Calculated properties

1. La₂Zr₂O₇(110) (Fd3̄m)/Pt(110) (Fm3̄m): r²SCAN+rVV10 (remark: this method missed its lab check) zero-frequency relative permittivity of the film in the normal direction 28.0
2. WC(101̄0) (P6̄m2)/CdSe(100) (F4̄3m): r²SCAN+rVV10 (remark: this method failed a lab check: work of separation) separation work 1.20 J/m²